DFT results

interstitial C at the interfaces of SiO$_{2}$ with both polar surfaces of 4H-SiC, 1.0 Å into the amorphous SiO2 from interface 1, the Si face, (0001), of 4H-SiC against SiO2, bonded to 1 H + 1 O + 1 Si at charge +2, bonded to 1 O + 3 Si at charge -2 by HSE06 (remark: one site in one model; a metastable level; the defect moves or rebonds away from this site; this method missed its lab check) => trap energy E$_{T}$ − E$_{V}$ for the +2/+1 transition, with E$_{V}$ of 4H-SiC 0.61 eV, depth of the +2/+1 charge transition level below the conduction band edge of 4H-SiC 2.53 eV, (+2/+1) charge transition level above the a-SiO$_{2}$ VBM 2.83 eV, (+2/+1) charge transition level below the CBM of amorphous SiO$_{2}$ 4.64 eV
amorphous InGaZnO4, O atom (bonded to 2 In and 2 Zn; 3.88 Å from the defect) at interstitial H (charge +1; as a hydroxyl; nearest metals In at 2.6 Å, In at 2.6 Å, In at 2.8 Å, Ga at 3.3 Å and In at 3.3 Å) by HSE06 on r2SCAN geometries (remark: such values missed their lab check; a learned potential made the glass; the sign means little, as η is near 1) => oxygen-17 quadrupolar coupling C_Q 3.85 MHz
a-In-Ga-O (cation ratio In:Ga = 1:5), O atom (bonded to 4 Ga; 3.05 Å from the defect) at an O vacancy holding two H (charge +2; as one H on metal and a hydroxyl; the missing O was bonded to 3 Ga; nearest metals Ga at 2.0 Å, Ga at 2.2 Å, Ga at 2.6 Å, Ga at 3.2 Å and Ga at 3.4 Å) by LAK on r2SCAN geometries (remark: such values missed their lab check; a learned potential made the glass) => oxygen-17 quadrupolar coupling C_Q -1.79 MHz
wurtzite Zn$_{0.67}$Mg$_{0.33}$O with scandium substituted on 4.17% of cation sites and a compensating cation-vacancy concentration of 2.08% of cation sites, no applied stress, one SQS realization with cell contents Zn$_{29}$Mg$_{16}$Sc$_{2}$O$_{48}$ by r2SCAN (remark: the same calculation in HSE06 missed its lab check) => theoretical E$_{g}$ (counting any defect levels) 1.92 eV
ZnS (F-43m), I on S's site at the intrinsic stacking fault on (111), charge +1 by r2SCAN => Bader charge of I at the site nearest the fault plane -0.43 e, d$_{NN}$(I), site closest to fault plane 2.731 Å, Q$_{Bader}$(I), far from the fault -0.43 e, shortest bond length of I in the bulk-like region away from the fault 2.725 Å
conversion of adsorbed AlH(CH$_{3}$)$_{2}$Cl and adsorbed Ir(CO)$_{3}$ into adsorbed Ir(CH$_{3}$)(CO)$_{3}$ and adsorbed AlH(CH$_{3}$)Cl on Al/Ir-terminated IrAl(110) by optB88-vdW//rev-vdW-DF2 (remark: this method puts whole depositions too far uphill; a bond is so stretched that an adsorbate may be little more than its pieces) => ΔE of reaction with adsorbates at infinite separation -0.22 eV
isolated neutral Ru–W diatomic system, lowest-energy spin-unrestricted solution found by scalar-relativistic LDA (remark: unlike r2SCAN's) => net number of unpaired spins at a separation of 0.6 Å 2
MoOF4 adsorbed on Mo(110) by detailed balance with unit sticking on optB88-vdW//rev-vdW-DF2 (remark: the same calculation in rev-vdW-DF2 missed its lab check on binding energies) => log10 of the thermal desorption rate constant k$_{des}$ in s⁻¹ at 200 °C -21.1, log10 of the thermal desorption rate constant k$_{des}$ in s⁻¹ at 300 °C -14.4, log10 of the thermal desorption rate constant k$_{des}$ in s⁻¹ at 400 °C -9.7
a-In-Ga-O (cation ratio In:Ga = 3:1), O atom (bonded to 4 In at 2.12 to 2.26 Å), non-defective cell, melt-quench realization 1 by r2SCAN (remark: such values missed their lab check; a learned potential made the glass) => oxygen-17 quadrupolar coupling C_Q 0.91 MHz, electric-field-gradient (EFG) asymmetry η 0.54
reactant complex of the gas-phase oxidative addition Ru(PhEt) + CH3OH → RuH(CH3O)(PhEt), triplet; PhEt: ethylbenzene by ωB97X-D3(BJ) => Σq_Hirshfeld (atoms of reactant 1) -0.15 e, N$_{α}$ − N$_{β}$ on the first reactant fragment 1.95
N at the Σ5 (001) twist grain boundary in fcc Ir, one solute atom per 0.74 nm² by r2SCAN (remark: not checked against measurements) => segregation energy to the free surface from an interstitial site in bulk iridium, solute left where cleavage leaves it (negative if bound) -2.96 eV
Ge–Si bond cleavage in Ge(GeH$_{3}$)(SiH$_{3}$)(OH)-SiH$_{3}$ (a cluster model of SiGe) by OH⁻ in aqueous solution, microsolvated by 3 extra waters, 1 mol/L etchant, associative route by ωB97M-V/SMD//B3LYP-D4 (remark: this method missed its lab check; ωB97M-V's barriers for Ge and SiGe are far above those from measured etch rates) => activation free energy at 25 °C (largest rise from the reactants or any earlier minimum) 88.3 kJ mol⁻¹, log10 k (Eyring, per bond, k in s⁻¹, 25 °C, 1 M etchant) -2.7, dilute-limit log k at 25 °C (k = second-order Eyring rate constant per bond in M⁻¹ s⁻¹) -2.7
reaction of GeH$_{4}$ with HCOOH to form GeH$_{3}$OCHO and H$_{2}$ in the gas phase by transition-state theory with Eckart tunneling on PBE0-D3(BJ)//ωB97X-D3(BJ) (remark: the same calculation in ωB97M-V missed its lab check on rates) => log10(k$_{∞}$/cm³ molecule⁻¹ s⁻¹) at 100 °C -33.0, log10(k$_{∞}$/cm³ molecule⁻¹ s⁻¹) at 200 °C -28.7, log10(k$_{∞}$/cm³ molecule⁻¹ s⁻¹) at 300 °C -25.9, log10(k$_{∞}$/cm³ molecule⁻¹ s⁻¹) at 400 °C -23.9
BuSH adsorbed on Ru(0001), with a full layer of H in fcc hollows, non-dissociative adsorption, θ = 0.99 nm⁻² by r2SCAN+rVV10 => distortion energy of the surface on adsorption 0.03 eV, adsorbate distortion energy 0.03 eV, interaction energy between the distorted adsorbate and distorted surface -0.70 eV, change in nonlocal dispersion energy on adsorption -0.48 eV
the gas-phase dissociation MoO2Cl(NMe2) → MoO2Cl + NMe2 by PBE0-D3(BJ)//ωB97X-D3(BJ) (remark: not checked against measurements) => 0 K bond dissociation energy 3.61 eV
monoclinic (P21/c) ZrO2 with Ca on 9.38% of the cation sites and compensating vacancies on 4.69% of the O sites, stress-free, one quasi-random Zr29Ca3O61 cell by r2SCAN (remark: not checked against measurements) => direction-averaged optical permittivity 4.63